{"compound": "dried amorphous SiO2, with strained, exposed Si and 1.4 free OH per nm²", "system": "C atom (bonded to 3 H and Hf, and to Si of the surface) of intact adsorbed HfCp2Me2, coverage 0.69 per nm²", "method": "HSE06 ΔSCF on r²SCAN+rVV10 geometries", "remark": "its lab check passed, but had no case like this; one small patch, and a learned potential made the glass; the surface is metastable, as it has a lower form; partly dissociated, with a bond stretched by over 18%; at best metastable, as a reacted form is lower", "BE(C 1s) relative to E_vac of the surface prior to adsorption (single-line experimental calibration) [eV]": 291.08}
{"compound": "hydroxylated (0001) surface of α-Al2O3 with a bridging OH density of 15.3 nm⁻²", "system": "C atom (in a molecule with no bond to the surface; bonded to 3 H and C; one of 6 alike) of intact adsorbed Mo(NtBu)2(NMe2)2, surface coverage 0.73 nm⁻²", "method": "PBEsol ΔSCF on r²SCAN+rVV10 geometries", "remark": "its lab check passed, but had no case like this", "BE(C 1s) relative to E_vac of the surface prior to adsorption (single-line experimental calibration) [eV]": 289.13}
{"compound": "a-HfO2 (6.7 F/nm²)", "system": "C atom (bonded to 3 H and Al; C-Al 1.93 Å) of intact adsorbed AlMe2Cl, surface coverage 0.84 nm⁻²", "method": "r²SCAN ΔSCF on r²SCAN+rVV10 geometries", "remark": "its lab check passed, but had no case like this; one small patch, and a learned potential made the glass; the surface is metastable, as it has a lower form", "BE(C 1s) relative to E_vac of the surface prior to adsorption (single-line experimental calibration) [eV]": 288.26}